Simulation summary

Formula & System & Functional & Remark & Mo 3d5/2 core-electron binding energy (CEBE) from E$_F$ on a scale anchored to one measured line [eV] & Mo 3d5/2 CLS relative to the substrate component [eV] & Initial-state term of ΔE$_B$(Mo 3d5/2) relative to the substrate line [eV] & Core-hole screening contribution to the Mo 3d5/2 BE shift relative to the substrate signal [eV] \\
\hline
bare Mo(110) & surface Mo atom (bonded to 10 Mo, and to C and F of the adsorbate; level with the adsorbate-free surface's top heavy atom; one of 3 alike) beside reacted hexafluorobutadiene (split into C4F4 (on Mo) and 2 × F (on Mo)), coverage 0.89 per nm² & r2SCAN ΔSCF on r2SCAN+rVV10 geometries & its lab check passed, but had no case like this; other products may be lower & 227.87 & -0.02 & 0.15 & -0.17 \\